First-principles data

According to DFT (PBEsol), SrCa2Ir [Cmcm] has a density of states within about 0.4 eV of the Fermi level of 0.513 states/eV per atom.
At the DFT (r2SCAN) level, a Zn dopant on a Sn site in WNi9Sn2 [P4/mmm] (substitution level 1/8) shows a density of states within about 0.4 eV of the Fermi level of 0.713 states/eV per atom.
According to r2SCAN+SOC, Ca2In3 [Fdd2] has a density of states within about 0.4 eV of the Fermi level of 0.430 states/eV per atom.
According to HSE12s, Ti7BiGa4N4 [P-6m2] (middle dopant–dopant configuration) has a density of states within about 0.4 eV of the Fermi level of 0.392 states/eV per atom.
According to DFT (r2SCAN), Mo3VSe4Te4 [P1] has a density of states within about 0.4 eV of the Fermi level of 0.379 states/eV per atom, a spin polarisation near the Fermi level of -10.23 % and a largest spin moment on one atom of 0.923 μB.
At the HSEsol level, a Cd dopant on a Pd site in Pd3AuSn2Sb6 [R-3] (substitution level 1/6) shows a density of states within about 0.4 eV of the Fermi level of 0.371 states/eV per atom.
At the DFT (PBEsol) level, a neutral Al vacancy (4-fold site) in LaAl4 [I4/mmm] (25-atom cell) shows a density of states within about 0.4 eV of the Fermi level of 0.466 states/eV per atom.
At the hybrid DFT (HSE06) level, SrNi4In2 [I4/mcm] shows a density of states within about 0.4 eV of the Fermi level of 0.540 states/eV per atom.
At the hybrid DFT (HSE06) level, the neutral Zn vacancy (next to 8 La, 2 Pt and 4 Zn) in La6PtZn5 [C2/m] (36-atom supercell) shows a density of states within about 0.4 eV of the Fermi level of 0.698 states/eV per atom.
At the DFT (PBEsol) level, Ba2Ir2SnSi [P4mm] shows a density of states within about 0.4 eV of the Fermi level of 0.586 states/eV per atom.
At the DFT (r2SCAN) level, a P dopant on a S site (site 3 of 4) in TaNb2ReS8 [Imm2] (substitution level 1/16) shows a density of states within about 0.4 eV of the Fermi level of 0.373 states/eV per atom.
According to MS2, a neutral Cu-on-Sc antisite in ScNi4Cu [F-43m] (24-atom cell) has a density of states within about 0.4 eV of the Fermi level of 0.901 states/eV per atom.
According to SG4, a Cu dopant on an Au site in A15 Ta3Au (substitution level 1/8) has a density of states within about 0.4 eV of the Fermi level of 1.073 states/eV per atom.
According to DFT-LDA, a neutral P self-interstitial in tetragonal GeP (32-atom supercell) has a density of states within about 0.4 eV of the Fermi level of 0.266 states/eV per atom.
According to MS1, the neutral Ag vacancy (site 2 of 4) in Ag8Al3 [C2/m] (33-atom supercell) has a density of states within about 0.4 eV of the Fermi level of 0.271 states/eV per atom.
At the DFT (PBEsol) level, the neutral Sn vacancy in CuSnSb2 [I-42d] (32-atom supercell) shows a density of states within about 0.4 eV of the Fermi level of 0.515 states/eV per atom.